Relaxed structures from a DFT study of these cases:
- Sn in place of one Zr atom 1.1 Å below the Si-terminated ZrSi2(021) surface; axes c < a < b
- Sn in place of one Zr atom 4.3 Å below the Si-terminated ZrSi2(021) surface; axes c < a < b

They can include metastable forms, forms that only their symmetry keeps from distorting, and reference structures, such as a clean host or a free molecule. Many lattices were held, and may come from another functional. Learned potentials proposed many of the starting structures, and made any amorphous part.

A slab (32 Si, 1 Sn and 15 Zr atoms), relaxed in rev-vdW-DF2 with the first 16 atoms held:
48
Lattice="8.4584 0 0 -1.6152 7.2137 0 0 0 25.7" pbc="T T F"
Si 7.926 1.775 5.5
Si 7.119 5.381 5.5
Si 4.59 1.028 5.852
Si 3.782 4.634 5.852
Zr 1.922 0.43 6.544
Zr 1.115 4.037 6.544
Zr 6.049 3.248 6.8
Zr 5.241 6.855 6.8
Si 3.381 2.651 7.493
Si 2.574 6.258 7.493
Si 0.045 1.904 7.844
Si -0.763 5.511 7.844
Si 6.331 1.417 8.789
Si 5.524 5.024 8.789
Si 2.995 0.67 9.141
Si 2.187 4.277 9.141
Zr 0.324 0.07 9.832
Zr -0.489 3.682 9.834
Zr 4.458 2.892 10.146
Zr 3.65 6.499 10.144
Si 1.789 2.295 10.783
Si 0.987 5.905 10.806
Si 6.908 1.548 11.143
Si 6.094 5.154 11.141
Si 4.763 1.055 12.13
Si 3.946 4.685 12.132
Si 1.4 0.308 12.431
Si 0.584 3.926 12.435
Zr 6.372 3.319 13.142
Zr 5.582 6.938 13.124
Zr 2.872 2.538 13.375
Zr 2.058 6.145 13.458
Si 0.237 1.956 14.137
Si -0.595 5.549 14.06
Si 5.285 1.169 14.484
Si 4.477 4.81 14.488
Si 3.012 0.83 15.438
Si 2.252 4.141 15.431
Si 7.449 3.616 15.74
Si 6.659 7.119 15.721
Zr 4.755 2.967 16.43
Zr 3.963 6.569 16.467
Zr 0.534 5.813 16.68
Si 7.371 1.636 17.128
Si 6.375 5.237 17.279
Si 3.482 0.817 17.734
Si 2.661 4.325 17.718
Sn 1.2 2.128 18.628

A slab (32 Si, 1 Sn and 15 Zr atoms), relaxed in rev-vdW-DF2 with the first 16 atoms held:
48
Lattice="8.4584 0 0 -1.6152 7.2137 0 0 0 25.7" pbc="T T F"
Si 7.926 1.775 5.5
Si 7.119 5.381 5.5
Si 4.59 1.028 5.852
Si 3.782 4.634 5.852
Zr 1.922 0.43 6.544
Zr 1.115 4.037 6.544
Zr 6.049 3.248 6.8
Zr 5.241 6.855 6.8
Si 3.381 2.651 7.493
Si 2.574 6.258 7.493
Si 0.045 1.904 7.844
Si -0.763 5.511 7.844
Si 6.331 1.417 8.789
Si 5.524 5.024 8.789
Si 2.995 0.67 9.141
Si 2.187 4.277 9.141
Zr 0.333 0.076 9.832
Zr -0.492 3.677 9.841
Zr 4.465 2.897 10.157
Zr 3.662 6.499 10.179
Si 1.78 2.296 10.697
Si 1.008 5.906 10.791
Si 6.887 1.529 11.141
Si 6.08 5.165 11.139
Si 4.776 1.107 12.215
Si 4 4.645 12.237
Si 1.357 0.174 12.419
Si 0.479 4.032 12.422
Zr 6.403 3.336 13.138
Zr 5.592 6.931 13.166
Sn 2.555 2.495 13.445
Zr 2.076 6.148 13.446
Si -0.603 5.554 14.136
Si 0.021 1.903 14.247
Si 5.468 1.234 14.593
Si 4.731 4.843 14.631
Si 3.331 0.734 15.505
Si 2.551 4.384 15.51
Si 7.459 3.598 15.877
Si 6.677 7.151 15.896
Zr 4.779 2.972 16.614
Zr 3.988 6.583 16.578
Zr 1.339 2.2 16.681
Zr 0.529 5.795 16.673
Si 7.193 1.614 17.352
Si 6.375 5.205 17.408
Si 3.469 0.754 17.843
Si 2.647 4.414 17.847

A slab (32 Si, 1 Sn and 15 Zr atoms), relaxed in rev-vdW-DF2 with the first 16 atoms held:
48
Lattice="8.4584 0 0 -1.6152 7.2137 0 0 0 25.7" pbc="T T F"
Si 7.926 1.775 5.5
Si 7.119 5.381 5.5
Si 4.59 1.028 5.852
Si 3.782 4.634 5.852
Zr 1.922 0.43 6.544
Zr 1.115 4.037 6.544
Zr 6.049 3.248 6.8
Zr 5.241 6.855 6.8
Si 3.381 2.651 7.493
Si 2.574 6.258 7.493
Si 0.045 1.904 7.844
Si -0.763 5.511 7.844
Si 6.331 1.417 8.789
Si 5.524 5.024 8.789
Si 2.995 0.67 9.141
Si 2.187 4.277 9.141
Zr 0.278 0.064 9.828
Zr -0.489 3.677 9.808
Zr 4.468 2.891 10.12
Zr 3.643 6.5 10.141
Si 0.983 5.891 10.743
Si 1.791 2.307 10.755
Si 6.892 1.657 11.216
Si 6.135 5.045 11.214
Si 4.767 1.117 12.14
Si 3.986 4.632 12.141
Si 1.399 0.309 12.336
Si 0.483 3.905 12.402
Zr 5.494 6.913 13.076
Zr 2.813 2.526 13.397
Zr 2.017 6.129 13.359
Si 0.235 1.811 13.956
Si -0.637 5.687 13.97
Si 5.262 1.257 14.463
Si 4.481 4.721 14.469
Sn 7.092 3.477 15.167
Si 3.083 0.685 15.374
Si 2.262 4.294 15.394
Si 6.559 7.153 15.668
Zr 3.728 6.525 16.435
Zr 4.554 2.904 16.55
Zr 1.13 2.171 16.64
Zr 0.312 5.723 16.625
Si 6.953 1.261 17.416
Si 6.018 5.47 17.434
Si 3.238 0.704 17.722
Si 2.54 4.374 17.749
Si 7.325 3.551 17.879
